Computed values

| Formula | Symmetry | Method | Calculated direct gap Eg,dir [eV] |
|---|---|---|---|
| BiGaO3 | Pcca | r2SCAN | 2.470 |